adsorbed CH3NHCH2CH2N(CH3)CH3 on Al-terminated NiAl(100) was studied in detailed balance with unit sticking on r2SCAN+rVV10//rev-vdW-DF2 (remark: the same calculation in rev-vdW-DF2 missed its lab check on binding energies), where its log10 k_des(200 °C) in s⁻¹ equals -2.7, its log10 k_des(300 °C) in s⁻¹ equals 1.2 and its log10 k_des(400 °C) in s⁻¹ equals 3.9.
Cr_Ti in antiferrodistortive strontium titanium trioxide (net spin 1 μB at charge +1 and 2 μB at charge 0) was studied in HISS (remark: depends on the cell's size; may include a distortion of the host itself; this method missed its lab check), where its charge-state transition level (1+/0) referenced to the VBM equals 0.88 eV and its donor ionization energy (1+/0) equals 3.18 eV.
The H_i–v_Ge complex in hexagonal germanium(IV) oxide (charge -3, C1 symmetry, atom: the defect's H, with 1 O as neighbours) was studied in r2SCAN, where its highest single-atom vibrational wavenumber with all other atoms frozen equals 2134 cm-1, its single-atom vibrational frequency along the axis of intermediate stiffness with all other atoms frozen equals 1276 cm-1 and its lowest vibrational wavenumber from the single-atom partial Hessian (all other atoms frozen) equals 972 cm-1.
Within r2SCAN, the Se_S–Re_Mo complex in molybdenite (moly disulfide) (space group P63/mmc) (2H polytype, at the measured lattice, charge +1) is found to have a net Bader charge of one sulfur atom located 4.1 Å from the centre of the defect of -0.62 e.
Within r2SCAN on HSE06 geometries, the Ca_Al–C_O complex in alpha-aluminum(III) oxide (space group R-3c) (charge 0, spin 1/2, about C1 symmetry, nucleus: Al with 6 O at 1.84 to 2.02 Å, 2.56 Å from the atom with the most spin) (remark: this charge is never the stable one) is found to have an e²qQ/h of ²⁷Al of 1.91 MHz and a Voronoi atomic spin population ρ of 0.005 electrons.
the antipolar Pbca phase of ZrO2 with La substituted on 6.25% of the cation sites and 1.56% of the O sites vacant for charge compensation (clamped to the polar phase's (001) plane at +2% biaxial strain, in its own lowest orientation, one quasi-random Zr30La2O63 cell) was studied in HSE06 on r2SCAN+rVV10 geometries (remark: not checked against measurements), where its energy of the highest filled state with respect to the polar Pca2_1 film's, with the anions as the alignment reference equals -0.04 eV and its ΔE_C relative to the polar Pca21 film (aligned at the anions) equals 0.19 eV.
Within rev-vdW-DF2//r2SCAN+rVV10, the reaction O-SnCl3* + H2O → O-SnCl2(OH)* + HCl (co-reactant's ligand exchange; following O-H* + SnCl4 → O-SnCl3* + HCl; the grafted Sn is bonded to one O and one OH of the surface) on hydroxylated cubic bixbyite In2O3(111) with 3.4 bridging OH groups per nm² (1.78 nm² cell) (remark: r2SCAN+rVV10 missed its lab check on barriers; no saddle was found; the barrier may be largely the molecule's release from another site) is found to have an energy barrier measured from the adsorbed state of 1.46 eV.
Within PBEsol, the band of the O-H stretch of hydrogen-bonded OH bonded to Si (one mode per cell) at the reacting site after the step Zn-O-H* + Hf(NMe2)4 → Zn-O-Hf(NMe2)3* + HNMe2 (earlier: ZnMe2 binds at O-H and loses Me as CH4, then H2O replaces the grafted group's Me with OH, releasing CH4) on (101)-oriented alpha-cristobalite SiO2 with 4.9 Q3 Si-OH surface sites per nm² (1.6 nm² cell) (remark: not checked against measurements; the product may have lower forms) is found to have an infrared band strength per cell for out-of-plane polarisation of 1100 km/mol.
The v_C–Sn_C complex in carbon (C) (space group Fd-3m) (net spin 2 μB at charge 0 and 1 μB at charge -1) was studied in HSE06 (remark: such values missed their lab check), where its Franck–Condon shift d_FC in charge state 0, from the geometry of charge state -1 equals 0.04 eV, its dimensionless Huang–Rhys coupling constant S for the defect relaxing in charge state 0 from its charge -1 geometry equals 0.41, its accepting-mode phonon energy ħΩ for charge state 0, along the 0/-1 configuration coordinate equals 102 meV, its Franck–Condon shift d_FC in charge state -1, from the geometry of charge state 0 equals 0.04 eV, its dimensionless Huang–Rhys coupling constant S for the defect relaxing in charge state -1 from its charge 0 geometry equals 0.40 and its accepting-mode phonon energy ħΩ for charge state -1, along the 0/-1 configuration coordinate equals 102 meV.
Within r2SCAN on r2SCAN+rVV10 geometries, a surface Al atom (bonded to 3 N, and to W of the adsorbate; 0.1 Å above the adsorbate-free surface's top heavy atom) beside reacted W(CO)6 (split into C6O5W (on Al and N) and O (on Al)) on pristine AlN(10-10) (coverage 1.08 per nm²) (remark: other products may be lower) is found to have an atoms-in-molecules (AIM) charge on Al in the ground state of 2.33 e and an atoms-in-molecules (AIM) charge on Al with the core vacancy present and its charge counted of 2.22 e.
the asymmetric 27.8° grain boundary (2 -8 7)/(-10 4 1) (Σ13) in fcc Cu was studied in r2SCAN, where its excess volume divided by interface area, δV equals 0.19 Å.
An O atom (neighbours In at 2.06 Å (which has 5 O), In at 2.10 Å (5 O), In at 2.17 Å (5 O); 2.54 Å from the defect) at an O vacancy (charge 0; the missing O was bonded to 3 In and 1 Ga; nearest metals Ga at 1.5 Å, In at 2.2 Å, In at 2.2 Å, In at 2.8 Å and In at 3.6 Å) in amorphous mixed oxide of indium, gallium and zinc in the atomic proportions 10:1:1 was studied in r2SCAN ΔSCF (remark: not checked against measurements; a learned potential made the glass; the structure isn't a minimum in HSE06; includes a lasting rearrangement of the glass), where its XPS chemical shift ΔE_b of the O 1s level relative to its mean in the defect-free film equals -0.07 eV.
Within HSE06, a near-interface arsenic vacancy at the Al2O3/In0.5Ga0.5As(001) interface with cation termination (2.0 Å into the In0.5Ga0.5As from interface 1, the upper cation-terminated (001) face of In0.5Ga0.5As against Al2O3, at a site bonded to 2 Ga + 2 In) (remark: one site in one model; one charge is only metastable; includes a wider rearrangement of the stack; this method missed its lab check; includes rebonding) is found to have a configuration-coordinate difference ΔQ between the +3 and +1 charge states of 56.5 amu^½ Å.
Within r2SCAN on HSE06 geometries, the Sn_Hf–C_O complex in monoclinic hafnium(IV) oxide (charge -1, spin 1/2, on the O site with 4 Hf at a mean 2.20 Å, about C1 symmetry, nucleus: O with 3 Hf at 2.08 to 2.14 Å, 2.68 Å from the atom with the most spin) (remark: this charge is never the stable one) is found to have a ¹⁷O quadrupole coupling constant of 1.50 MHz and a Voronoi atomic spin population ρ of 0.047 electrons.
Within r2SCAN, Rh_i in hafnium(III) nitride (HfN) (space group Fm-3m) (remark: not checked against measurements; it pushes an atom of N off its site) is found to have a solution energy of Rh relative to bulk Rh of 8.14 eV.
A Zn atom (bonded to 4 O; 3.47 Å from the defect) at an O vacancy with one H 4.2 Å away (charge -1; as H on metal; the missing O was bonded to 1 In and 3 Zn; the metals nearest to the vacant site are Ga at 1.5 Å, In at 1.8 Å, Zn at 2.5 Å, Zn at 2.6 Å and Zn at 3.3 Å) in amorphous mixed oxide of indium, gallium and zinc in the atomic proportions 1:1:4 was studied in r2SCAN (remark: not checked against measurements; a learned potential made the glass; metals trap two of the electrons, and in HSE06 such forms are almost never as stable as charge +1; without the cell's charged background, about 0.2 eV higher per unit of positive charge; with the core hole its sign may differ), where its Zn 1s BE shift (initial state only) vs. mean Zn BE of the defect-free film equals 0.02 eV and its Zn 1s binding energy shift in the initial-state approximation, relative to the same atom without the defect equals 0.05 eV.